Simulation summary

[r2SCAN meta-GGA] Cs2Sb2B2O7 (space group P-3m1): avg. Bader vol. (Cs) = 34.7 Å3, avg. Bader vol. (Sb) = 20.3 Å3, avg. Bader vol. (B) = 1.2 Å3, avg. Bader vol. (O) = 14.7 Å3
[r2SCAN meta-GGA] intermetallic LaCo₃ (space group R3̄m): calculated electronic band gap = 0.00 eV
[r2SCAN meta-GGA] intermetallic La₂PdPtZn (space group P2₁/m): real relative permittivity (n² − k²) at 633 nm = -2.8, imaginary relative permittivity (2nk) at 633 nm = 12
[r2SCAN meta-GGA] intermetallic MoPt₁₄Cu (space group P4/mmm): avg. Bader vol. (Mo) = 11.8 Å3, avg. Bader vol. (Pt) = 15.7 Å3, avg. Bader vol. (Cu) = 9.9 Å3
[r2SCAN+rVV10 shifted to the HSE06 gap] Pa₆NCl₁₅ (space group Im3̄m): long-wavelength index of refraction = 2.68, ε∞ = 7.16, RI at 589 nm = 2.00, direct optical absorption onset E_onset at 1 μm⁻¹ = 1.17 eV, calculated absorption edge offset above Eg = 0.19 eV, direct optical absorption onset E_onset at 10 μm⁻¹ = 1.55 eV
[r2SCAN meta-GGA] intermetallic NiRh₁₂Ir₃ (space group P4/mmm): net magnetic moment μ = 0.12 μB per atom
[r2SCAN meta-GGA] Ni2TiGa (space group P63/mmc): imaginary part of the dielectric constant due to interband transitions at 0.5 eV = 14, imaginary part of the dielectric constant due to interband transitions at 0.75 eV = 28, imaginary part of the dielectric constant due to interband transitions at 1 eV = 39, imaginary part of the dielectric constant due to interband transitions at 1.25 eV = 34, imaginary part of the dielectric constant due to interband transitions at 1.5 eV = 31, imaginary part of the dielectric constant due to interband transitions at 2 eV = 20
[r2SCAN meta-GGA] BaN4 (space group P-1): Vzz(Ba) = -12.1 ×10²¹ V/m², EFG asymmetry parameter η at the Ba site = 0.55, magnitude of the Ba quadrupole coupling constant = 69.3 MHz, highest pure quadrupole resonance frequency of barium = 36.4 MHz
[r2SCAN+rVV10] strontium gold antimonide (SrAu₂Sb₂) (space group P2₁/m), 121Sb Mössbauer spectrum: site-averaged isomer shift δIS (rel. to InSb) = -0.84 mm/s
[r2SCAN+rVV10] calcium indium selenide (CaIn₂Se₄) (space group I422): effective mass of electrons in the (001) plane = 0.67 m_0, me*[001] = 0.17 m_0
[r2SCAN meta-GGA] intermetallic CaZnGa (space group P6₃/mmc): imaginary part of the dielectric constant due to interband transitions at 3 eV = 7.3, imaginary part of the dielectric constant due to interband transitions at 5 eV = 5.1
[r2SCAN+rVV10] cesium potassium lithium iodide (CsK₂LiI₄) (space group Cmcm): E above hull = 14 meV/atom, E_coh = 2.88 eV atom⁻¹, volumetric mass density = 3.49 g/cm3, formation energy per atom including spin-orbit coupling = -1.611 eV atom⁻¹
[r2SCAN meta-GGA] intermetallic Sc₂MnPt₉ (space group P4/mmm) (remark: metallic, and in good metals electrons carry most of the heat): K/μ = 2.33, longitudinal sound velocity = 4.51 km/s, transverse wave speed cT = 2.36 km/s, average sound velocity = 2.64 km/s, Debye characteristic temperature = 315 K, lower limit of lattice thermal conductivity = 0.83 W/m-K
[r2SCAN+rVV10] tin bismuth antimonide (Sn₃Bi₃Sb) (space group P1̄): density of states at the Fermi level with spin-orbit coupling = 0.49 per eV per atom
[r2SCAN meta-GGA] gold zinc germanide (Au₁₂Zn₆Ge) (space group R3̄): D(EF) = 0.26 per eV per atom
[r2SCAN meta-GGA] intermetallic La₃Ni₂Ga (space group P2₁/c): plasma energy ħω_p = 1.58 eV, √⟨v_F²⟩ = 1.62 ×10⁵ m/s, figure of merit ρ0λ = 34.4 ×10⁻¹⁶ Ω m², minimum plasma energy ħω_p = 1.49 eV, largest intraband plasma frequency = 1.65 eV, ρ0λ along the best axis = 30.6 ×10⁻¹⁶ Ω m²
[r2SCAN+rVV10 shifted to the HSE06 gap] C10H22N4S2 (space group P21/c): refractive index n for 589 nm light polarised at 43° to the c axis = 1.59, refractive index along the b axis at 589 nm = 1.74, index of refraction at 589 nm along a principal axis tilted 29° from a = 1.78
[r2SCAN meta-GGA] yttrium hafnium indium nitride (Y₂HfInN) (space group P4/mmm): unscreened Drude plasma energy = 3.36 eV, lowest of the three principal unscreened plasma energies = 3.19 eV, lowest plasmon excitation energy = 8.86 eV, total solar absorptance of an opaque surface = 50 %, visible light transmittance of a 10 nm film = 21 %, hyperbolic spectral bandwidth Δ(ħω) = 0.00 eV
[r2SCAN meta-GGA] scandium gallium oxide (Sc₉Ga₃O₂) (space group P3̄m1): dNN(Sc–O) = 2.16 Å, dNN(Sc–Ga) = 3.08 Å
[r2SCAN+rVV10] Sr5Sb3F (space group I4/mcm): bulk modulus K = 37 GPa
[r2SCAN+U] thallium copper oxide (TlCu₂O₂) (space group Imma): maximum spin moment within an atomic sphere = 0.62 μ_B, total energy of the lowest non-AM ordering minus that of the lowest AM ordering = -17 meV per magnetic atom
[r2SCAN meta-GGA] intermetallic V₆IrGa (space group Amm2): unscreened Drude plasma energy = 2.55 eV, lowest of the three principal unscreened plasma energies = 2.03 eV, lowest plasmon excitation energy = 19.48 eV, −ε′/ε″ (633 nm) = 0.16, total solar absorptance of an opaque surface = 36 %, visible light transmittance of a 10 nm film = 17 %
[r2SCAN meta-GGA] KGd(CO3)F2 (space group Fddd): dE_g/dP = 67.2 meV/GPa, calculated hydrostatic deformation potential of the gap (dE_g/dlnV) = -5.20 eV, calculated volume deformation potential of the minimum direct band gap = -5.49 eV, slope of ln(magnetic moment) vs. ln(volume) = 0.01, bulk modulus −V(∂P/∂V) = 77.3 GPa
[r2SCAN shifted to the HSE06 gap] potassium sodium platinum phosphide (KNaPtP₂) (space group Cmcm): long-wavelength index of refraction = 3.18, ε∞ = 10.1, RI at 589 nm = 3.76, long-wavelength birefringence = 1.236, Δn at 589 nm = 1.207, direct optical absorption onset E_onset at 1 μm⁻¹ = 1.08 eV
[r2SCAN meta-GGA] intermetallic CoPt₉Al₂ (space group P4/mmm): dNN(Co–Pt) = 2.74 Å, dNN(Pt–Al) = 2.74 Å, minimum Pt–Pt interatomic distance = 2.74 Å
[r2SCAN+rVV10] cerium americium phosphide (CeAm₂P₃) (space group Immm): density of states at the Fermi level with spin-orbit coupling = 1.78 per eV per atom
[r2SCAN meta-GGA] CuPtSe4 (space group P2/m): copper 3d occupation number per atom = 9.6, occupied Cu 3d band center relative to the Fermi level = -3.24 eV, platinum 5d occupation number per atom = 8.5, occupied Pt 5d band center relative to the Fermi level = -4.59 eV, selenium 4p occupation number per atom = 4.3, occupied Se 4p band center relative to the Fermi level = -4.03 eV
[r2SCAN meta-GGA] intermetallic HfIrAl₅ (space group P4/mmm): real relative permittivity (n² − k²) at 633 nm = 0.58, imaginary relative permittivity (2nk) at 633 nm = 18
[r2SCAN meta-GGA] SrSc4Si5O17 (space group P21/m): ΔHf = -3.41 eV atom⁻¹
[r2SCAN+U] YbFe(PO4)2 (space group C2/m): ΔHf = -2.65 eV atom⁻¹
[r2SCAN meta-GGA] intermetallic Zr₃CoCu₂ (space group Cmmm): hyperbolic spectral bandwidth Δ(ħω) = 0.00 eV, ⟨ε2^inter⟩ (800–2500 nm) = 33
[r2SCAN+U] FePO₄ (space group Pbca): average partial charge on iron by Bader partitioning = 1.98 e, average partial charge on phosphorus by Bader partitioning = 3.90 e, average partial charge on oxygen by Bader partitioning = -1.47 e